Calculated properties

Calculations on an arsenic-for-germanium substitution in ordered Ge0.25Si0.75 (P-4m2) (ordered alloy) with HSE06 (remark: a less sure level; may be too deep; this method missed its lab check) yield a (+/0) donor level above the valence band of 0.81 eV and a donor ionization energy (+/0) of 0.11 eV.